Simulation summary

[DFT (r2SCAN)] Y2IrGa [P21/m, monoclinic]: electric field gradient Vzz at Ga = 8.05 ×10²¹ V/m², gallium electric field gradient (EFG) asymmetry parameter = 0.11, abs(CQ) for Ga = 33.3 MHz, highest zero-field quadrupole resonance frequency of the Ga nuclei = 16.7 MHz
[DFT (r2SCAN)] SrNi5Ge2 [Immm, orthorhombic]: electric field gradient Vzz at Sr = -1.83 ×10²¹ V/m², strontium electric field gradient (EFG) asymmetry parameter = 0.34, abs(CQ) for Sr = 13.5 MHz, highest zero-field quadrupole resonance frequency of the Sr nuclei = 2.23 MHz, electric field gradient Vzz at Ge = 5.09 ×10²¹ V/m², germanium electric field gradient (EFG) asymmetry parameter = 0.40